{"compound": "Hf5BN4", "space_group": "I4/m, tetragonal", "method": "r2SCAN", "formation energy [eV/atom]": -1.7}
{"compound": "tantalum niobium boride (TaNbB)", "space_group": "Cmcm, orthorhombic", "method": "r²SCAN+rVV10", "formation energy [eV/atom]": -0.6}
{"compound": "barium niobium oxide (Ba4Nb25O40)", "space_group": "P2/m, monoclinic", "method": "PBEsol", "formation energy [eV/atom]": -2.5}
{"compound": "CdBe4Te5", "space_group": "I-4m2", "method": "r2SCAN", "formation energy [eV/atom]": -0.4}
{"compound": "PdAgTl intermetallic", "space_group": "P6_3/mmc, hexagonal", "method": "r²SCAN+rVV10", "formation energy [eV/atom]": -0.1}
{"compound": "CrSbS3", "space_group": "Pnma", "method": "r²SCAN+rVV10", "formation energy [eV/atom]": -0.7}
{"compound": "ZrS5", "space_group": "Cmcm", "method": "rev-vdW-DF2", "formation energy [eV/atom]": -0.8}
{"compound": "CuAsO4", "space_group": "C2/c, monoclinic", "method": "r2SCAN", "formation energy [eV/atom]": -1.0}
{"compound": "RbSO2F", "space_group": "P2_1/m, monoclinic", "method": "r²SCAN+rVV10", "formation energy [eV/atom]": -2.0}
{"compound": "KGe2N3", "space_group": "Cmc2_1, orthorhombic", "method": "r2SCAN", "formation energy [eV/atom]": -0.3}
{"compound": "Nb5Rh intermetallic", "space_group": "C2/m, monoclinic", "method": "r2SCAN", "formation energy [eV/atom]": -0.2}
{"compound": "ScAlO3 perovskite", "space_group": "Pnma, orthorhombic", "method": "r²SCAN+rVV10", "formation energy [eV/atom]": -3.6}